First-principles data

r²SCAN run on Mo2Pt3 (Immm) finished: volume per atom = 15.2 Å³/atom
r²SCAN run on CoSn2Si2 (P-3m1) finished: volume per atom = 22.4 Å³/atom
r²SCAN+U+rVV10 run on MnFe6Sc4GaO18 (P21/c) finished: theoretical band gap = 1.49 eV
r²SCAN+U run on Li11Cr3Ti4O18 (C2/m) finished: heat of formation = -2.71 eV/atom
r²SCAN+rVV10 run on AgCuFeAlTe4 (Pmm2) finished: net magnetic moment μ = 0.00 μ_B/atom
r²SCAN run on SrCuC (Pmmn) finished: heat of formation = 0.02 eV/atom
GGA-PBEsol run on Be19B2C9 (P63mc) finished: net magnetic moment μ = 0.00 μ_B/atom
r²SCAN run on Co2NiB2 (Pnnm) finished: bulk elastic modulus = 264 GPa
r²SCAN run on Fe2Al2Ge (105) (I4/mmm) finished: work function φ = 4.53 eV
r²SCAN run on MgRu2O5 (P21/c) finished: volume per atom = 10.2 Å³/atom
GGA-PBEsol run on PtGa2 (I41/acd) finished: heat of formation = -0.54 eV/atom
r²SCAN+U+rVV10 run on VSeF2 (I4/mmm) finished: volume per atom = 18.1 Å³/atom